Within MACE-MPA-0 (machine-learned potential), In2CuCrS4 (space group Amm2, No. 38) is found to have a G_H of 13.04 GPa, an aggregate Young's modulus Y (VRH) of 36.00 GPa, a Poisson's ratio ν_H in the Hill approximation of 0.380, a longitudinal sound speed in the polycrystalline material of 4.001 km/s, a speed of sound (shear waves, polycrystal) of 1.759 km/s and a Debye temperature from elastic wave velocities of 206.9 K.
Within r²SCAN, GaAlSTeSe (space group P1, No. 1) ((100) in-plane biaxial strain of -1%) is found to have a conduction-band effective mass of 0.33 m0.
Mg2Y3Tl (space group P-3m1) was studied in HSE06, where its computed energy gap equals 0.00 eV.
B2 PtAl (space group Pm-3m) was studied in WC, where its DOS near E_F (about ±0.2 eV) equals 0.336 states/eV per atom and its average v_F equals 9.424 10⁵ m/s.